{"formula": "Mo", "sg": "Im-3m, #229", "case": "palladium atoms randomly occupying molybdenum lattice sites, 3.0 for every 100 atomic sites of the perfect crystal", "xc": "GGA-PBEsol", "typical Pd–Pd nearest-neighbor distance [Å]": 5.29, "typical nearest-neighbor distance from Pd to Mo [Å]": 2.73, "typical Mo–Mo nearest-neighbor distance [Å]": 2.68}
{"formula": "bare Rh(111)", "case": "I atom (in I3Ti; bonded to Ti, and to Rh of the surface) of reacted TiI4 (split into I3Ti (on Rh) and I (on Rh)), coverage 1.01 per nm²", "xc": "RPBE ΔSCF on r2SCAN+rVV10 geometries", "remark": "its lab check passed, but had no case like this; other products may be lower", "binding energy of the I 3d5/2 photoemission line (zero at the Fermi level, calibrated using one measured line) [eV]": 619.54}
{"formula": "MoSi2", "sg": "I4/mmm, #139", "case": "cleavage along a (001) plane doped with Hf at Mo sites, C11b structure, 2.44 Hf per nm² or 1 per 4 primitive cells of the plane, charge-neutral cell, cleaved between atomic planes 1.33 Å apart, Si-terminated on both sides", "xc": "r2SCAN meta-GGA", "decohesion stress at 0.25 Å opening without atomic relaxation [GPa]": 26.1, "decohesion stress at 0.45 Å opening without atomic relaxation [GPa]": 32.8, "decohesion stress at 0.57 Å opening without atomic relaxation [GPa]": 33.7, "decohesion stress at 0.65 Å opening without atomic relaxation [GPa]": 33.4, "decohesion stress at 0.9 Å opening without atomic relaxation [GPa]": 30.0, "decohesion stress at 1.4 Å opening without atomic relaxation [GPa]": 17.1}
{"formula": "vacuum-separated ZrO2 (101) slab containing 8 cation planes and constructed from the non-centrosymmetric orthorhombic structure (space group Pca2_1)", "case": "polar axis along c, 1 HF adsorbed on each surface per 37 Å² cell", "xc": "one-shot HSE06 on r2SCAN+rVV10 orbitals and geometries", "remark": "not checked against measurements; it may have no barrier to the lower form; sensitive to the arrangement of H; only metastable; the k-mesh can miss a band edge", "EA (bulk band edge, positive polar face) [eV]": 1.88, "E_ea relative to the bulk conduction-band edge (negatively polarised face) [eV]": 3.83}
{"formula": "atomic Pb on a single ZrS2 sheet (1T polytype, isolated adatom)", "xc": "r2SCAN+rVV10", "remark": "may depend on the cell and k-mesh", "d_min(adatom–S) at the saddle point of the lowest-energy hopping path [Å]": 2.60, "Δz from the clean surface's topmost atom, at the saddle point of the hop with the lowest activation energy [Å]": 1.73, "q_Bader at the saddle point of the easiest hop [e]": 1.09, "adatom spin moment magnitude (Hirshfeld) at the lowest-barrier hopping saddle point [μB]": 0.00}
{"formula": "monoclinic-phase HfO2(-111) without adsorbates", "case": "one impact of a neutral 50 eV Kr atom, normal impact, aimed 0.1 Å from the top Hf atom, perpendicular distances of the path 1.69 Å to O level with the top and 0.10 Å to Hf 0.9 Å below the top, slab temperature 0 K", "xc": "r2SCAN molecular dynamics", "remark": "not checked against measurements; one trajectory, not a mean", "kinetic energy of the scattered Kr [eV]": 9.03, "retained energy fraction of reflected Kr [%]": 18.1, "angle of reflection θ_r of Kr relative to the normal [degrees]": 12, "Kr scattering angle on reflection (0 = undeflected) [degrees]": 168}
{"formula": "hydrogen-passivated germanium (110) surface outside the reaction site", "case": "reaction SiH2Br2(g) → SiH2Br* + Br* (dissociative adsorption) at two bonded surface atoms (bare Ge and bare Ge), 1.36 nm² surface cell", "xc": "transition-state theory on RPBE//r2SCAN+rVV10", "remark": "r2SCAN+rVV10 missed its lab check on barriers", "log10 of the reaction rate per free site in s⁻¹ from the gas at 1 Torr and 300 °C": -5.8, "log10 of the reaction rate per free site in s⁻¹ from the gas at 1 Torr and 400 °C": -4.8, "log10 of the reaction rate per free site in s⁻¹ from the gas at 1 Torr and 500 °C": -4.1}
{"formula": "bare buckled-dimer Si(100)-p(2×2) surface", "case": "band of the symmetric N-C stretch of CH3 bonded to N (mixed with the rock of CH3 bonded to N; the higher in wavenumber of 2 such; 2 modes per cell) at the reacting site after the step HfCp(NMe2)3 → Hf(C5H5)(NMe2)2* + NMe2*, cell area 1.2 nm²", "xc": "rev-vdW-DF2", "remark": "not checked against measurements; the product may have lower forms", "out-of-plane IR intensity per cell [km/mol]": 34}